Calculated properties

alpha-aluminum(III) oxide [R-3c, rhombohedral], substitutional C on the Al site neighboring the H interstitial, charge -1, spin 1/2, about C1 symmetry, nucleus: Al with 6 O at 1.83 to 2.02 Å, 2.94 Å from the atom with the most spin by r²SCAN on HSE06 geometries (remark: this charge is never the stable one) → aluminum-27 nuclear quadrupole coupling eQV_zz/h 7.88 MHz, Voronoi spin population of the atom 0.002 electrons
reaction MoCp2* + H* → Mo(Cp)* + CpH* on Si-terminated Mo3Si(110) by harmonic transition-state theory on rev-vdW-DF2 (remark: this method missed its lab check on barriers; the saddle is only one stage's, and another may be higher; DFT didn't follow the whole path) → log10 of the forward rate coefficient in s⁻¹ per surface site at 200 °C, for unit coverages of the reactants 5.9, log10 of the forward rate coefficient in s⁻¹ per surface site at 300 °C, for unit coverages of the reactants 7.3, log10 of the forward rate coefficient in s⁻¹ per surface site at 400 °C, for unit coverages of the reactants 8.3, base-10 logarithm of the per-site reverse rate constant in s⁻¹ at 300 °C and unit coverages -4.6
free-standing (111) slab of polar orthorhombic (Pca21) Hf$_{0.5}$Zr$_{0.5}$O$_2$ with 8 cation layers, c as the polar axis, Hf layers alternating with Zr layers, each surface carrying 4 adsorbed H$_2$O per 45 Å² by r²SCAN+rVV10 (remark: not checked against measurements; some molecules are loosely bound and turn easily; sensitive to the arrangement of H; the k-mesh can miss a band edge) → ionization energy at the positive polar face 3.29 eV, ionization energy of the negative polar surface 7.63 eV, electron affinity of the positive polar surface 1.10 eV, χ (P⁻ surface) 5.43 eV, calculated band gap (counting any surface states) 2.2 eV
reactant complex of the gas-phase reaction HfCp2Cl2 + HOSiH2OSiH2OH → Hf(OSiH2OSiH2OH)CpCl2 + CpH, singlet; second reactant: a molecular model of a pair of neighbouring silanols; surface modeled: silica by ωB97M-V//ωB97X-D3(BJ) (remark: not checked against measurements) → relative enthalpy at 298 K (vs. separated reactants) -46.6 kJ/mol
underdense amorphous InGaZnO$_4$ of density 5.24 g/cm³, O atom (bonded to 1 In, 1 Ga and 1 Zn; 2.35 Å from the defect) at interstitial H (charge +1; as a hydroxyl; nearest metals Zn at 2.4 Å, In at 2.6 Å, In at 2.9 Å, In at 3.1 Å and Ga at 3.2 Å) by HSE06 on r²SCAN geometries (remark: such values missed their lab check; a learned potential made the glass) → oxygen-17 quadrupolar coupling C_Q 4.58 MHz
quartz (silicon(IV) oxide) [P3$_2$21, trigonal], substitutional S on the O site, lowest-energy configuration for each charge state by HSE06 (remark: not checked against measurements) → Ω$_{rel}$ at q = 0 20.0 Å3, formation energy sensitivity to equibiaxial tensile strain in the (001) plane for the defect with charge 0, ∂E$_{form}$/∂ε -78 meV/%, dE_f/dε for uniaxial stress ∥ [100] (ε > 0 in tension, q = 0, min. over orientations) -57 meV/%, dE_f/dε for uniaxial stress ∥ [100] (ε > 0 in tension, q = 0, max. over orientations) -24 meV/%
clean silicon (001) surface with a 2×1 reconstruction, reaction SbH3(g) → SbH2* + H* (dissociative adsorption) at the two atoms of one dimer (bare Si and bare Si), A = 2.36 nm² per surface cell by HSE06-D3(BJ)//r²SCAN+rVV10 (remark: r2SCAN+rVV10 missed its lab check on barriers; a lower path may exist) → activation energy from the adsorbed state 0.59 eV, transition-state energy relative to the separated reactants -0.62 eV, reverse reaction barrier 2.19 eV
wurtzite AlN with Nd replacing Al at the 180° domain wall on (11-20), armchair-oriented inversion boundary, net defect charge 0 e, 107 Å² of interface per defect by LDA on r²SCAN+rVV10 geometries (remark: not checked against measurements) → defect–domain-wall binding energy (positive = attractive) 0.037 eV, absolute domain-to-domain energy difference of the defect 0.000 eV
chlorine incorporated in place of oxygen in an amorphous oxide of In, Ga and Zn in the atomic ratio 1:3:2, O site, original bond lengths 1.89 Å (Ga) and 1.99, 1.99, 2.00 Å (Zn), Fermi energy at the CBM, relative to ½Cl$_2$ and ½O$_2$ by HSE06 (relaxed in HSE06) (remark: a learned potential made the glass; not checked against measurements; one site in one model; includes a lasting rearrangement of the glass) → energy of formation for charge state +1 2.11 eV
In-doped antipolar orthorhombic Pbca ZrO$_2$ with 6.25% In on the cation sites and 1.56% charge-compensating O vacancies on the O sites, fully relaxed, single Zr$_{30}$In$_2$O$_{63}$ SQS by HSE06 on r²SCAN+rVV10 geometries (remark: not checked against measurements) → calculated band gap (counting any defect levels) 4.9 eV
Co_Se point defect in suspended monolayer 2H-WSe$_2$ by r²SCAN+rVV10 (remark: a lower bound, as the guest's own compounds aren't counted; not checked against measurements) → W-rich formation energy for charge state q = 0, with cobalt supplied from its hcp metal 3.16 eV, Se-rich formation energy for charge state q = 0, with cobalt supplied from its hcp metal 3.97 eV
rutile-type TiO$_2$, (111) film coherently strained to MoO$_2$, space group C2/c, ideal rutile axes with a ≤ b by PBEsol on r²SCAN+rVV10 geometries (remark: this method missed its lab check) → ε$_∞$ along a 6.41, ε$_∞$ along b 6.41, electronic (ion-clamped) permittivity along c 8.20
hydroxylated monoclinic ZrO2(-111), with 4.5 bridging OH per nm², reaction Ru(tmm)(CO)3 → Ru(tmm)(CO)2* + CO (Ru(tmm)(CO)3 = tricarbonyl(trimethylenemethane)ruthenium) at a full inhibitor layer of (dimethylamino)trimethylsilane (bound by SiMe3(NMe2) + H* → SiC3H9* + C2H7N; 3.0 per nm²), less one molecule per cell,, 1.33 nm² cell by HSE06-D3(BJ)//r²SCAN+rVV10 (remark: not checked against measurements) → final-state energy with products adsorbed, relative to reactants at infinite separation 0.63 eV, reaction energy to the fully separated products, referenced to the separated reactants 0.63 eV
the gas-phase ligand exchange SiH2Cl2 + Al(N(CH3)2)3 → SiHCl2N(CH3)2 + AlH(N(CH3)2)2 by ωB97X-D3(BJ) → S(TS) − ΣS(isolated starting reactants) at 298 K and 1 bar for step 1 of 2 on the singlet path -192.7 J/(mol K), zero-point correction to the barrier measured from the separated reactants for step 1 of 2 on the singlet pathway 9.7 kJ/mol
the gas-phase dissociation Rh(hfac)(C2H4)2 → Rh(hfac)(C2H4) + C2H4, hfac: hexafluoroacetylacetonato by ωB97M-V//ωB97X-D3(BJ) (remark: not checked against measurements) → BDE(0 K) 1.68 eV
diamond (carbon), Mn on a lattice site by r2SCAN → number of singly occupied orbitals in the +1 charge state 2, number of singly occupied orbitals in the 0 charge state 1, number of singly occupied orbitals in the -1 charge state 0.0, μ_Mn in the PAW sphere at defect charge state q = +1 2.02 Bohr magnetons, μ_Mn in the PAW sphere at defect charge state q = 0 1.01 Bohr magnetons